Simulation summary

When the recoil ejection of F from the surface of Si(100)(2×1) with H–Si–Si–H dimers after taking up 1.7 × 10¹⁴ HF/cm² (kick along the outward normal to the F atom, which has 1 F-Si bond to the surface and lies 0.13 Å below the highest atom, 1.18 nm² cell at 0 K) is calculated with DFT-r2SCAN (remark: Bader's method divides the host's own bonds unreliably), the mean Bader charge ⟨q_Si⟩ of its bonding partners before the recoil is 1.41 e.